Q: What does r²SCAN and r²SCAN+rVV10 give for HgCd4S5 [R3m, #160] (remark: signs depend on the cell's orientation)?
A: The Pockels tensor component r22 (electronic part) is 2.76 pm/V, the Pockels tensor component r33 (electronic part) is -2.89 pm/V, the Pockels tensor component r13 (electronic part) is 1.52 pm/V and the Pockels tensor component r51 (electronic part) is 1.58 pm/V.

Q: What does r²SCAN and r²SCAN+rVV10 give for ε-indium(II) selenide (remark: signs depend on the cell's orientation)?
A: The Pockels tensor component r22 (electronic part) is 2.89 pm/V.